First-principles data

When tetragonal BaF5Sc (space group P4/mmm) (using the BaYF5 cell parameters) is calculated with DFT-PBEsol, the calculated direct band gap is 4.527 eV.

When Nb4N5 (space group I4/m) (+0.75% uniaxial strain along [100]) is calculated with DFT (r2SCAN), the calculated E_gap is 0.0 eV.

When orthorhombic I2OOs (space group Immm) is calculated with HSE06+D3(BJ), the lowest ω_opt(Γ) (< 0 if imaginary) is 66.18 cm-1.

We ran r2SCAN+SOC on tetragonal Co2HfSi2 (space group I4/mmm) (biaxially strained by -3% in the (100) plane) and found that its electronic density of states near the Fermi level (within about 0.2 eV) is 0.467 states/eV per atom, its energy difference ΔE with respect to the unstrained lattice is 30.36 meV per atom and its average in-plane normal stress (+ tensile, − compressive) is -12.91 GPa.

We ran DFT-PBEsol on NbO (space group Pm-3m) (at 7.5 GPa) and found that its total EPC strength λ is 0.451 and its electronic mean free path at T = 300 K is 9.785 nm.

When orthorhombic AsBaF (space group Cmcm) (biaxially strained by -2% in the (001) plane) is calculated with PET-MAD-S 1.6 (machine-learned potential), the energy difference ΔE with respect to the unstrained lattice is 6.091 meV per atom and the average in-plane normal stress (+ tensile, − compressive) is -2.140 GPa.

When rhombohedral IrTa3Zr2 (space group R-3m) is calculated with DFT (r2SCAN), the bulk resistivity at room temperature is 18 μΩ cm.

We ran HSE03 on orthorhombic Se2TeZn3 (space group Imm2) and found that its calculated E_gap is 1.9 eV.